formula; space group; system; functional; result
intermetallic Ba2IrPdIn4; Amm2; 193Ir Mössbauer spectrum; r²SCAN; isomer shift against Ir metal (Ir) 0.05 mm/s
samarium iridium oxide (Sm3IrO7); Pm; 193Ir Mössbauer spectrum; r²SCAN; isomer shift against Ir metal (Ir) -0.05 mm/s
intermetallic La3Ir2Ga4; C2/m; 193Ir Mössbauer spectrum; r²SCAN; isomer shift against Ir metal (Ir) 1.25 mm/s
silver magnesium iridium fluoride (AgMgIrF6); P-31c; 193Ir Mössbauer spectrum; r²SCAN; isomer shift against Ir metal (Ir) -3.10 mm/s
strontium iridium palladium germanide (SrIrPdGe2); P4/nmm; 193Ir Mössbauer spectrum; r²SCAN; isomer shift against Ir metal (Ir) 0.71 mm/s
barium iridium arsenide (BaIrAs); P213; 193Ir Mössbauer spectrum; r2SCAN+rVV10; isomer shift against Ir metal (Ir) 0.58 mm/s
intermetallic MgIrCuGa; F-43m; 193Ir Mössbauer spectrum; r²SCAN; "isomer shift against Ir metal (Ir) 0.44 mm/s; quadrupole splitting (Ir) 0.00 mm/s"
Ca2Ir2Sn2B; C2/m; 193Ir Mössbauer spectrum; r²SCAN; isomer shift against Ir metal (Ir) 0.57 mm/s
IrSi4P4; P1; 193Ir Mössbauer spectrum; r²SCAN; isomer shift against Ir metal (Ir) 0.06 mm/s
Y10IrSb5; Pmc21; 193Ir Mössbauer spectrum; r2SCAN+rVV10; isomer shift against Ir metal (Ir) 2.86 mm/s
intermetallic IrPd3Sn4; Pm; 193Ir Mössbauer spectrum; r²SCAN; isomer shift against Ir metal (Ir) -0.77 mm/s
barium magnesium iridium silicide (BaMgIrSi); P4/nmm; 193Ir Mössbauer spectrum; r²SCAN; isomer shift against Ir metal (Ir) 0.01 mm/s
intermetallic TaNbIrPt; Pmmm; 193Ir Mössbauer spectrum; r²SCAN; isomer shift against Ir metal (Ir) 0.83 mm/s
intermetallic NbRu2Ir; P4/mmm; 193Ir Mössbauer spectrum; r²SCAN; isomer shift against Ir metal (Ir) 1.32 mm/s
cerium iridium boride (CeIr3B2); P6/mmm; 193Ir Mössbauer spectrum; r²SCAN; isomer shift against Ir metal (Ir) 0.05 mm/s
intermetallic Rh3Ir; I4/mmm; 193Ir Mössbauer spectrum; r²SCAN; isomer shift against Ir metal (Ir) 0.67 mm/s